cubic thallium tantalum fluoride (TlTaF6) in Fm-3m, No. 225 by DFT-r2SCAN => static dielectric constant 5.6
monoclinic silver gallium bromide (AgGaBr4) in C2, No. 5 by DFT-PBEsol => static dielectric constant 5.7
orthorhombic YNaSSe in Cmmm, No. 65 by r2SCAN+D3(BJ) => static dielectric constant 20.7
rhombohedral calcium lanthanum niobium oxide (Ca2LaNbO6) in R-3, No. 148 by DFT-r2SCAN => static dielectric constant 36.7 [lab value: Ca(La0.5Nb0.5)O3 (alloy, perovskite, P21/c): static permittivity 23 (ceramic, microwave frequency)]